Calculated properties

crystal & space group & method & mean electron mass [electron masses] \\
\hline
Rb2Mg3CdF12 & R-3m & r2SCAN & 10.00 \\